Calculated properties

- gaseous TMDSO, name: 1,1,3,3-tetramethyldisiloxane: G0W0@ωB97X-D3(BJ)//ωB97X-D3(BJ) EB of occupied level 1 (numbered from the HOMO, degenerate levels grouped) 10.5 eV, EB of occupied level 2 (numbered from the HOMO, degenerate levels grouped) 10.8 eV, EB of occupied level 3 (numbered from the HOMO, degenerate levels grouped) 11.3 eV, EB of occupied level 4 (numbered from the HOMO, degenerate levels grouped) 11.5 eV, EB of occupied level 5 (numbered from the HOMO, degenerate levels grouped) 13.1 eV, EB of occupied level 6 (numbered from the HOMO, degenerate levels grouped) 13.4 eV
- Ge(100)-2×1 saturated with one OH and one H per dimer (OH groups aligned on one side of the row), band of the umbrella of CH3 bonded to N (3 modes per cell) at the reacting site after the step O-H* + Hf(NEtMe)4 → O-Hf(NEtMe)3* + HNEtMe, 1.3 nm² supercell: r2SCAN+rVV10 (remark: not checked against measurements; the product may have lower forms) out-of-plane IR intensity per cell 0.2 km/mol
- Ga7AlAs8 (F-43m), interstitial Ta, an ordered alloy: DD-RSH-CAM (remark: a lower state may be missing; this method missed its lab check on levels) ZPL position for hole capture by a center of charge +1 0.88 eV, E_rel (h⁺ capture at q = +1) 0.11 eV, luminescence band maximum for radiative capture of a hole by the defect with charge +1 0.77 eV, PL band width W(300 K) for hole capture by the +1 state 0.19 eV
- gas-phase ion-pair formation e⁻ + SnMe3(NiPr2) → SnMe2(NiPr2)⁺ + CH3⁻ + e⁻: B2GP-PLYP-D3(BJ)//ωB97X-D3(BJ) (remark: not checked against measurements) thermodynamic threshold energy at 0 K 8.53 eV
- rutile tin dioxide, Pd at the Sn position, overall spin moment 1 μB when the defect charge is +1, 0 μB when it is 0: HISS (remark: this method missed its lab check) (+/0) CTL above the VBM 0.82 eV, (+/0) CTL below the CBM 3.23 eV
- [Cu(C6H4N3)2]− in water, linear, singlet, ligand bound by 2 ring N; ligand, in any protonation state: benzotriazole: ωB97M-V/SMD//B3LYP-D4 with no outer waters Cu IAO atomic charge 0.65 e, mean intrinsic atomic orbital charge per benzotriazole ligand -0.83 e
- zinc-blende ZnSe (F-43m), P on Se's site, in its lowest form at each charge: hybrid DFT (HSE06) (remark: not checked against measurements) relaxation volume for q = +1, EF at the VBM 16.8 Å³, relaxation volume of the defect with charge +1, electron chemical potential at the CBM 28.3 Å³, min. slope of formation energy vs. (001) biaxial tensile strain across orientational variants of the defect, q = +1, EF = VBM -95 meV/%, biaxial strain coefficient of the defect formation energy ((001) plane, tensile positive), highest value over all orientations, charge state +1, Fermi energy at the valence-band edge 25 meV/%, dE_f/dε for uniaxial stress ∥ [110] (ε > 0 in tension, q = +1, EF = E_VBM, min. over orientations) -54 meV/%, max ∂E_form/∂ε for [110] uniaxial stress, tension positive, maximum taken over orientations, charge state q = +1, εF = VBM 35 meV/%
- Si–O bond cleavage in SiF3-OSiH3 (a cluster model of SiO2) by F⁻ in aqueous solution, no additional explicit H2O molecules, 1 mol/L etchant, associative route: LC-ωPBE-D3(BJ)/SMD//B3LYP-D4 (remark: this method missed its lab check; rough, as its top isn't a saddle; with so few waters the barrier may be far off) maximum Gibbs energy rise from the reactants or any minimum to a later transition state at 25 °C 154.6 kJ mol⁻¹, log₁₀(k_TST/s⁻¹) per bond (25 °C, [etchant] = 1 M) -14.3
- amorphous In-Ga-Zn oxide (In:Ga:Zn = 2:1:3), O atom (bonded to 2 Ga and 1 Zn; to 2 Ga and 2 Zn without the defect; 2.57 Å from the defect) at an O vacancy (charge 0; the missing O was bonded to 1 In, 1 Ga and 2 Zn; nearest metals Zn at 1.6 Å, Zn at 1.6 Å, In at 2.0 Å, Ga at 2.3 Å and Zn at 3.3 Å): DFT (r2SCAN) (remark: such values missed their lab check; a learned potential made the glass) ¹⁷O quadrupolar coupling constant C_Q 5.15 MHz, asymmetry parameter η of the electric field gradient tensor 0.56
- polar α-In2Se3-type monolayer Ga2Se3 carrying a GaSe-type InS monolayer on top, 1×1-on-1×1 cell matching, polar layer strained to fit, polarization pointing away from the InS overlayer (GaSe type) on its sixfold side: r2SCAN+rVV10 (remark: not checked against measurements) VB maximum position w.r.t. the vacuum above the slab (at 0.25 of the Γ→K segment) -6.437 eV, layer 1 character of the valence-band maximum (bottom layer = 1) 38 %, layer 2 character of the valence-band maximum (bottom layer = 1) 62 %, CBM energy at the Γ point referenced to the top-surface vacuum level -5.174 eV, layer-resolved CBM weight (layer 1, numbered bottom to top) 93 %, layer-resolved CBM weight (layer 2, numbered bottom to top) 7 %
- transition state in the aqueous cleavage of the Ge-Ge bond of Ge(GeH3)(OH)2-GeH3 (a cluster model of germanium) by HF, no further explicit waters, etchant at 1 mol/L, direct path with no adduct; at this point: Ge-F forms, Ge-Ge breaks and H transfer: ωB97M-V/SMD//B3LYP-D4 Wiberg bond index of the Ge–Ge bond to the leaving group 0.35, intrinsic atomic orbital (IAO) charge on the Ge center 1.16 e, leaving-germanium IAO charge 0.38 e, bond order (Wiberg) of the nascent Ge–F bond 0.14
- a-InGaZnO (In:Ga:Zn = 2:3:1), In atom (bonded to 5 O; to 6 O without the defect; 3.30 Å from the defect) at interstitial H (charge -1; as H on metal; nearest metals In at 1.9 Å, In at 2.0 Å, Ga at 2.7 Å, In at 3.1 Å and Zn at 3.2 Å): LAK on r2SCAN geometries (remark: such values missed their lab check, which had only other elements; a learned potential made the glass; usually not the lowest form at this charge; includes a lasting rearrangement of the glass) ¹¹⁵In quadrupole coupling C_Q (eQV_zz/h) -195 MHz
- β-Si3N4(0001) with 6.0 NH2 and 6.0 NH per nm², band of the scissor of NH2 bonded to Si (mixed with the scissor of NH2 bonded to Hf and Si; one mode per cell) at the reacting site after the step N-H* + N-HfCl3* → (N)2HfCl2* + HCl (earlier: HfCl4 binds at N-H and loses Cl as HCl), 1.5 nm² cell: rev-vdW-DF2 (remark: such values missed their lab check in r2SCAN+rVV10; the product may have lower forms) harmonic vibrational frequency 1504 1/cm
- baddeleyite (zirconia), Si–Hf defect pair (Si_Zr–Hf_Zr), q = 0, point group C1: DFT (r2SCAN) (remark: the structure may be metastable in r2SCAN) interatomic distance d_Si–O from the defect Si, averaged over 3 adjacent O atoms 1.656 Å, total spin magnetic moment 0 Bohr magnetons
- Hf0.5Zr0.5O2(001) thin-film capacitor (polar Pca2_1 phase) with ZrN(001) electrodes at zero bias (short circuit), 8 cation planes thick, ordered alloy, rock-salt ZrN strained to fit the film, abrupt single-domain model, polarization counted from cubic fluorite, polarized from bottom to top, with one O moved from the film's outermost layer into the electrode at the bottom interface, one per 53 Å², neutral cell: r2SCAN+rVV10 (remark: this method missed its lab check; the defect may be spread over several sites; includes a slide or shear of the stack; includes the electrode's rearranging) energy with that O displaced into the electrode, relative to leaving it in place 3.42 eV
- gas-phase ligand exchange PtH(CH3)(cod) + BH3 → PtH2(cod) + BH2CH3, cod: 1,5-cyclooctadiene: r2SCAN-D4//ωB97X-D3(BJ) (remark: not checked against measurements) activation enthalpy at 298 K relative to the separated reactants on the singlet surface -27.2 kJ mol⁻¹